Computed values

Calculations on YbPdSb (space group No. 62) with DFT (r2SCAN) yield a theoretical band gap with spin-orbit coupling of 0.00 eV.
Calculations on Na₂ZnPt₂O₆ (space group No. 12) with DFT (r2SCAN) yield a distance to the next valence band of 0.05 eV.
Calculations on Ba3(BO3)As (space group P63/mmc) with r²SCAN shifted to the HSE06 gap yield a refractive index at long wavelengths of 2.21, an electronic permittivity of 4.90, a refractive index at 589 nm of 2.42, a birefringence at long wavelengths of 0.002, a birefringence at 589 nm of 0.006 and an onset of direct absorption at 1 per μm of 2.62 eV.
Calculations on K₂CdPH (space group No. 11) with DFT (r2SCAN) yield a nearest neighbours (Cd–H) of 1.97 Å, a nearest neighbours (Cd–P) of 2.64 Å and a nearest neighbours (K–H) of 2.88 Å.
Calculations on YBi₂MnO₆ (space group No. 1) with r²SCAN+U shifted to the HSE06 gap yield a refractive index at long wavelengths of 2.22, an electronic permittivity of 4.93, a refractive index at 589 nm of 2.30, a birefringence at long wavelengths of 0.151, a birefringence at 589 nm of 0.174 and a Abbe number of 21.
With hybrid DFT (HSE06), we obtain for NaMnBO3 (space group C2/c) a theoretical least direct gap of 4.30 eV.
Calculations on CoNi₂Cu (space group No. 166) with DFT (r2SCAN) yield a log moment slope with log volume of 0.60 and a hydrostatic bulk modulus of 204 GPa.
With DFT (r2SCAN), we obtain for SrPtSi₂ (space group No. 63) a permittivity at 633 nm (ε1) of -0.78 and a permittivity at 633 nm (ε2) of 11.